Calculated properties

crystal & symmetry & system & theory & WF [eV] \\
\hline
(101̄1)-oriented Ca₂Cu₃Zn₈Al₆ surface & R3̄m & - & DFT (r2SCAN) & 4.0 \\
(011)-oriented NiPd₃Si₄ surface & P2₁/m & spin-paired calculation & DFT (r2SCAN) & 4.8 \\
(104)-oriented Ru₄AlGe₃ surface & P4/mmm & - & DFT (r2SCAN) & 4.8 \\
HfAl2Si & I4/mmm & (101) surface & DFT (r2SCAN) & 4.3 \\
(112)-oriented Co₂Ni₁₃ surface & P1̄ & - & DFT (r2SCAN) & 4.9 \\
K2H & P-3m1 & (0001) surface & DFT (r2SCAN) & 3.0 \\
(110)-oriented Li₂TlAl surface & F4̄3m & - & DFT (r2SCAN) & 4.0 \\
LuTaP2 & P63/mmc & (11-28) surface & DFT (r2SCAN) & 3.5 \\